Simulation summary

At the r²SCAN level, a neutral missing Nb atom (V_Nb) in tetragonal ScNbSi (No. 139) (30-atom simulation cell) shows a mean outward relaxation of the nearest neighbours around the defect of -0.064 Å and a displacement d_max of the most displaced host atom of 0.238 Å.
According to rVV10, a neutral missing S atom (V_S) (site 1 of 8) in trigonal WMo₂SnS₈ (No. 156) (36-atom simulation cell) (remark: doubtful: the cells may differ in a second way, such as a distortion that only some of them made, so their differences needn't come from the stated change) has a mean outward relaxation of the nearest neighbours around the defect of -0.134 Å and a displacement d_max of the most displaced host atom of 1.872 Å.
According to r²SCAN+rVV10, a neutral S-on-W antisite defect (S_W) in trigonal WMoS₂Te₂ (No. 164) (48-atom simulation cell) has a mean outward relaxation of the nearest neighbours around the defect of 0.122 Å and a displacement d_max of the most displaced host atom of 0.193 Å.
At the r²SCAN+rVV10 level, a neutral W-on-Ta antisite in TaWSSe3 (P-3m1) (36-atom cell) shows a mean outward relaxation of the nearest neighbours around the defect of -0.032 Å and a displacement d_max of the most displaced host atom of 0.033 Å.
At the GGA-PBEsol level, a neutral missing In atom (V_In) (next to 1 Ag and 8 Au) in monoclinic Au₆AgIn₃ (No. 11) (40-atom simulation cell) shows a mean outward relaxation of the nearest neighbours around the defect of -0.155 Å and a displacement d_max of the most displaced host atom of 0.915 Å.
At the GGA-PBEsol level, a neutral missing Sn atom (V_Sn) (next to 3 Ag, 3 Pd and 6 Sn) in trigonal PdAg₅Sn₂ (No. 156) (32-atom simulation cell) shows a mean outward relaxation of the nearest neighbours around the defect of -0.060 Å and a displacement d_max of the most displaced host atom of 0.149 Å.
At the r²SCAN level, a neutral Se-on-S antisite defect (Se_S) in orthorhombic Pb₂CdSSe₂ (No. 44) (30-atom simulation cell) shows a mean outward relaxation of the nearest neighbours around the defect of 0.059 Å and a displacement d_max of the most displaced host atom of 0.073 Å.
At the r²SCAN level, a neutral Hf-on-Al antisite defect (Hf_Al) in trigonal HfCoAl (No. 157) (27-atom simulation cell) shows a mean outward relaxation of the nearest neighbours around the defect of 0.054 Å and a displacement d_max of the most displaced host atom of 0.145 Å.